According to EAM (force field), the (001) face of Al4Cu [C2/m] (5.9 Å film) has a γ_surf of 1.0 J/m².

At the GGA-PBE level, the (11-20) face of MoHfC [P3m1] (4.7 Å film) shows a γ_surf of 2.6 J/m².

According to optB86b-vdW, the (001) surface of Nb [Im-3m] (11.6 Å film) (remark: doubtful: it includes the strain energy of another functional's geometry) has a γ_surf of 2.7 J/m². Experiment gives Nb (Im-3m) a mean surface energy of 2.1 J/m² (high temperature, printed temperature unit doubtful).

At the PW91 level, the (11-20) surface of CuPt-ordered Ga2PAs [R3m] (3.9 Å film) (remark: doubtful: it includes the strain energy of another functional's geometry) shows a γ_surf of 0.5 J/m².

According to DFT-LDA, the (101) face of titanium diantimonide (TiSb2) [I4/mcm] (4.3 Å film) (remark: doubtful: it includes the strain energy of another functional's geometry) has a γ_surf of 1.2 J/m².

According to GGA-PBEsol, the (100) surface of Hg3In [Pmmn] (5.7 Å film) (remark: doubtful: it includes the strain energy of another functional's geometry) has a γ_surf of 0.4 J/m².

According to GGA-PBEsol, the (110) face of BaLi4P2 [I4_1/amd] (8.2 Å film) has a γ_surf of 0.8 J/m².

At the r²SCAN level, the (100) face of Ti2ZrO [Cmmm] (4.7 Å film) shows a γ_surf of 1.9 J/m².

According to PET-OMat-S (machine-learned potential), the (100) face of FeLiF4 [Cmmm] (9.7 Å film) (remark: not the ground state) has a γ_surf of 1.6 J/m².

At the rev-vdW-DF2 level, the (10-10) face of hcp lead [P6_3/mmc] (9.0 Å film) shows a γ_surf of 0.5 J/m². In the lab, Pb (fcc, Fm-3m) shows a mean surface energy of 0.61 J/m² (best value, extrapolated to 0 K).

At the r²SCAN level, the (110) face of AlAgPtCo [F-43m] (6.4 Å film) (remark: doubtful: it includes the strain energy of another functional's geometry) shows a γ_surf of 1.3 J/m².

According to r²SCAN+D3(BJ), the (010) surface of Zn2SiO4 [Pbam] (4.7 Å film) has a γ_surf of 1.5 J/m².

According to RPBE, the (010) face of Mo2W3 [Fmmm] (4.4 Å film) (remark: doubtful: it includes the strain energy of another functional's geometry) has a γ_surf of 3.0 J/m².

At the revPBE level, the (110) face of Hg2K [Imma] (11.2 Å film) shows a γ_surf of 0.5 J/m².

According to PET-OMat-S (machine-learned potential), the (100) face of D022 tantalum trialuminide (9.7 Å film) has a γ_surf of 1.9 J/m².

At the GGA-PBEsol level, the (0001) face of In3Ni2 [P-3m1] (21.1 Å film) shows a γ_surf of 1.2 J/m².

According to GGA-PBE, the (11-20) face of Zn2Hg2Se2TeS [R3m] (8.6 Å film) has a γ_surf of 0.1 J/m².

At the DFT-LDA level, the (11-20) face of beta-molybdenum diboride (6.0 Å film) (remark: doubtful: it includes the strain energy of another functional's geometry) shows a γ_surf of 3.5 J/m².

At the GGA-PBEsol level, the (001) face of TiGeSi [C2/c] (8.7 Å film) (remark: doubtful: it includes the strain energy of another functional's geometry) shows a γ_surf of 1.9 J/m².

According to PET-OMat-S (machine-learned potential), the (10-10) face of NiPd5 [P-3m1] (9.6 Å film) has a γ_surf of 1.5 J/m².

At the GGA-PBEsol level, the (110) face of WAs [I4_1md] (3.5 Å film) (remark: doubtful: it includes the strain energy of another functional's geometry) shows a γ_surf of 1.6 J/m².

According to PET-MAD-S 1.6 (machine-learned potential), the (100) face of Sn2SSe [Pmn2_1] (6.2 Å film) has a γ_surf of 0.5 J/m².

At the SevenNet-l3i5 (machine-learned potential) level, the (10-10) surface of hcp Al [P63/mmc] (7.4 Å film) shows a γ_surf of 0.7 J/m². In the lab, Al (Fm-3m) shows a mean surface energy of 1.12 J/m².

At the PET-OMat-S (machine-learned potential) level, the (001) face of bcc iron (8.5 Å film) shows a γ_surf of 2.7 J/m². Experiment gives Fe (bcc, Im-3m) a mean surface energy of 2.1 J/m².